DFT results

an interstitial O2 molecule in amorphous In-Ga oxide (In:Ga = 1:2) / HSE06 (relaxed in HSE06) (remark: a learned potential made the glass; not checked against measurements; it may sooner change its charge at most sites; a lower hop is often missed; one hop doesn't show how mobile it is; the sites that gave a value needn't be typical) / standard deviation over sites beside voids of the lowest single-hop barrier (charge 0, O2 moves to another place): 0.89 eV